DFT results

1. Am₂ReO₅ (space group I4/m): DFT-r2SCAN V/N 14 Å3/atom
2. MnCu₄Zn (space group P4/mmm): DFT-r2SCAN V/N 12 Å3/atom
3. RbRu(HF2)F4 (space group P1): DFT-r2SCAN V/N 15 Å3/atom
4. KZnNpO5 (space group C2/c): DFT-r2SCAN V/N 16 Å3/atom
5. CoNi₂Zn₄ (space group I4/mmm): DFT-r2SCAN V/N 13 Å3/atom
6. Ba₁₂Pd₅Au (space group C2/m): r2SCAN+rVV10 V/N 46 Å3/atom
7. Ca₃BiP (space group R3̄c): r2SCAN+rVV10 V/N 31 Å3/atom
8. LiNbBr₆ (space group R3̄): r2SCAN+rVV10 V/N 27 Å3/atom